Computed values

Compound  Space group  Case  measured  Theory  Remark  Result
ordered Cd<sub>0.2</sub>Hg<sub>0.8</sub>Te  R3m  -  Cd0.2Hg0.8Te (alloy, F-43m): electron mass 0.047 m_e (3.4e+18 carriers per cm³, 300 K, at Fermi level, degenerate n-type, transverse magnetic field thermopower)  HISS  -  average electron effective mass 0.03 m0
HgIn<sub>4</sub>P<sub>4</sub>S  R3m  -  -  HSE12s  -  theoretical E<sub>g</sub> (direct) 1.194 eV
ordered Ca<sub>2</sub>Al<sub>0.5</sub>Ga<sub>1.5</sub>O<sub>5</sub>  Fmm2  -  -  LAK  doubtful: it includes the strain energy of another functional's geometry  formation enthalpy -2.84 eV atom⁻¹
ScAg5  F-43m  -  -  HSE06  without LO-TO splitting  maximum zone-center phonon frequency (no LO-TO splitting) 264 cm⁻¹
Cu  -  +2% uniaxial strain along [001], other dimensions held  -  r²SCAN  -  average nearest-neighbour interatomic distance 2.529 Å; minimum distance from Cu to its nearest neighbors 2.529 Å; d<sub>max</sub> from Cu to its first coordination shell 2.554 Å
intermetallic Ba<sub>2</sub>Ir<sub>2</sub>Zn  R-3m  -  -  SevenNet-0 (machine-learned potential)  doubtful: it relaxed to a cell whose proportions differ from the given one's by over 8%  c<sub>11</sub> 72.98 GPa; c<sub>12</sub> 38.06 GPa; c<sub>13</sub> 0.21 GPa; c<sub>33</sub> 0.19 GPa; c<sub>44</sub> -0.01 GPa
intermetallic PdCuSc<sub>2</sub>  Fm-3m  on the lattice of PdCuAl2  -  GGA-PBEsol  -  lowest q = 0 optical phonon frequency ν<sub>opt</sub> (minus sign if imaginary) 155.5 cm⁻¹
potassium sodium indium fluoride (K<sub>2</sub>NaInF<sub>6</sub>)  I4/m  -  -  GGA-PBEsol  -  lowest q = 0 optical phonon frequency ν<sub>opt</sub> (minus sign if imaginary) -35.01 cm⁻¹
cobalt nickel germanide (Co<sub>2</sub>NiGe<sub>2</sub>)  R3m  at 4 GPa  -  HSE12  -  theoretical VBM–CBM gap 0.00 eV
elpasolite Cs<sub>2</sub>KCuF<sub>6</sub>  -  -1.6% biaxial strain in the (111) plane  -  PBEsol+DMFT  -  largest persistent d-electron local moment in the paramagnet 1.793 μB; largest instantaneous d-shell moment m<sub>inst</sub> 1.841 μB
LiH  R3m  -  -  HSE06  -  theoretical E<sub>g</sub> (direct) 4.321 eV
ordered PbHgSe<sub>1.5</sub>Te<sub>0.5</sub>  P3m1  -  -  GGA-PBEsol  -  theoretical E<sub>g</sub> (direct) 0.477 eV
ordered Cd<sub>0.4</sub>Zn<sub>0.6</sub>S<sub>0.2</sub>Se<sub>0.8</sub>  R3m  -1.5% biaxial strain in the (11-20) plane  -  GGA-PBEsol  -  mean atomic volume 23.5 Å³ per atom
ordered Cd<sub>0.2</sub>Zn<sub>0.8</sub>O  R3m  +3% biaxial strain in the (0001) plane  -  GGA-PBEsol  -  E(ε) − E(0) 13.54 meV atom⁻¹; direction-averaged in-plane stress σ<sub>ip</sub> (positive for tension) 5.663 GPa
ordered Cd<sub>0.5</sub>Hg<sub>0.5</sub>BiAs  Pm  -  -  GGA-PBEsol  -  mean atomic volume 25.9 Å³ per atom
ordered W<sub>0.5</sub>Mo<sub>0.5</sub>O<sub>3</sub>  R3m  +1% uniaxial strain along [0001]  -  ωB97X  -  mean atomic volume 14.3 Å³ per atom